Simulation summary

| Compound | Space group | Case | experiment | Functional | Remark | Result |
|---|---|---|---|---|---|---|
| La5C2Te4 | I4/m | - | - | DFT-PBEsol | - | total magnetic moment per atom 0.00 μB per atom |
| LuRhO3 | R-3 | non-spin-polarized | - | DFT-r2SCAN | - | density 8.98 g/cm³; cohesive energy per atom 5.94 eV per atom |
| ordered Hf0.5Zr0.5I2 | Pm | - | - | DFT-HSE06 | - | total magnetic moment per atom 0.00 μB per atom |
| MgVO3 | R-3 | - | - | DFT-r2SCAN | - | maximum local magnetic moment 0.72 μB; μ0M 0.00 T |
| Y2BiSb | R-3m | - | - | DFT-r2SCAN | - | average volume per atom 30.7 A^3/atom |
| NaMgCrF6 | C2 | - | - | r²SCAN+U | - | calculated energy band gap 3.97 eV |
| Cd2Mn5Fe2S10 | P1 | - | - | r²SCAN+rVV10 | - | maximum local magnetic moment 4.13 μB; μ0M 0.42 T; energy of the lowest non-ferromagnetic order relative to the ferromagnetic state -299.3 meV per magnetic atom |
| CsAu3P6 | P2/m | - | - | DFT-r2SCAN | - | average volume per atom 24.7 A^3/atom |
| Mn6OsGe | Fm-3m | - | - | DFT-r2SCAN | the magnetic order is undecided | total magnetic moment per atom 0.77 μB per atom |
| MnFeInO4 | R3m | - | - | r²SCAN+U | - | density 5.60 g/cm³; energy relative to the most stable decomposition products 30 meV/atom |
| CsAsSO6 | P2_1/m | - | - | r²SCAN+rVV10 | - | density 4.06 g/cm³; energy relative to the most stable decomposition products -13 meV/atom; cohesive energy per atom 4.31 eV per atom |
| Ni6Sn2Ge | P-62m | non-spin-polarized | - | DFT-r2SCAN | - | E_form -0.11 eV per atom |
| CdAu2SiTe4 | I-4 | - | - | DFT-HSE06 | - | calculated Eg^dir 0.56 eV |
| LiVO2 | P3m1 | - | LiVO2 (R-3m): density = 4.4 g/cm³ | r²SCAN+U | - | density 3.84 g/cm³; energy relative to the most stable decomposition products 40 meV/atom |
| CrIrO4 | P-42_1m | - | - | DFT-PBE | - | shear modulus 108 GPa; Young modulus 282 GPa |
| Rb2MgSiS4 | I-4 | - | - | DFT-HSE06 | - | calculated Eg^dir 4.72 eV |
| Tl2Ti2F9 | P1 | - | - | r²SCAN+U | - | E_form -3.15 eV per atom |
| Pd2AgGa | I4/mmm | - | - | DFT-r2SCAN | - | total magnetic moment per atom 0.00 μB per atom |
| Y2FeC4 | Ibam | - | - | DFT-PBE | - | density 5.16 g/cm³; energy relative to the most stable decomposition products -34 meV/atom; cohesive energy per atom 6.70 eV per atom; N(EF) 0.11 per eV per atom |
| MgPtO3 | R-3 | - | - | DD-r²SCANH with spin-orbit coupling | - | calculated energy band gap 4.27 eV |
| ReIr3 | P6_3/mmc | - | - | DFT-PBE | - | K0 363 GPa |
| ZrRhSb | F-43m | - | - | DFT-r2SCAN | - | K0 149 GPa |
| VSiF6 | R-3 | - | - | DFT-HSE06 | - | Heyd–Scuseria–Ernzerhof (HSE06) energy gap Eg 5.02 eV |
| α-cesium chloride | - | - | electronic permittivity = 2.6 (square of refractive index) | DFT-r2SCAN | - | ion-clamped dielectric constant (r²SCAN) 2.72 |